Computed values

## CsMn4AsTe3 (Amm2, No. 38)
r2SCAN+rVV10 results
ρ_calc: 4.54 g/cc
energy relative to competing phases: 31 meV per atom
energy of cohesion: 3.49 eV per atom

## MnTcF6 (Pmn21, No. 31)
r2SCAN+U results
ρ_calc: 3.88 g/cc

## Ba2SnGeO6 (P21/c, No. 14)
r2SCAN meta-GGA results
ρ_calc: 5.80 g/cc
energy of cohesion: 5.27 eV per atom

## LiHoCdP2 (I-4m2, No. 119)
r2SCAN meta-GGA results
ρ_calc: 6.16 g/cc
energy relative to competing phases: 341 meV per atom
D(EF): 0.17 per eV per atom

## Ba2MoN2 (R-3, No. 148)
r2SCAN+rVV10 results
ρ_calc: 4.47 g/cc
energy relative to competing phases: 152 meV per atom
energy of cohesion: 4.76 eV per atom
D(EF): 0.52 per eV per atom

## CeNb2Sb4 (Cmmm)
r2SCAN+rVV10 results
ρ_calc: 7.19 g/cc
energy relative to competing phases: 285 meV per atom
energy of cohesion: 4.51 eV per atom
D(EF): 0.65 per eV per atom

## ZnAu3GaSe4 (P1, No. 1)
r2SCAN+rVV10 results
ρ_calc: 7.96 g/cc
energy relative to competing phases: 140 meV per atom
energy of cohesion: 3.27 eV per atom

## YGeO3 (C2/m, No. 12)
r2SCAN meta-GGA results
ρ_calc: 4.78 g/cc
energy relative to competing phases: 45 meV per atom
energy of cohesion: 6.10 eV per atom

## InTiF4 (Pnna, No. 52)
r2SCAN+U results
ρ_calc: 4.20 g/cc
energy relative to competing phases: 2 meV per atom

## BaMn3S4 (P21/m, No. 11)
r2SCAN meta-GGA results
ρ_calc: 4.20 g/cc
energy relative to competing phases: 117 meV per atom
energy of cohesion: 4.29 eV per atom

## Sr2In3N2 (Cmcm, No. 63)
r2SCAN meta-GGA results
ρ_calc: 6.18 g/cc
energy relative to competing phases: 39 meV per atom
energy of cohesion: 3.44 eV per atom
D(EF): 0.09 per eV per atom

## NaTaO2 (P63/mmc, No. 194)
r2SCAN meta-GGA results
ρ_calc: 9.05 g/cc
energy relative to competing phases: 17 meV per atom
energy of cohesion: 6.12 eV per atom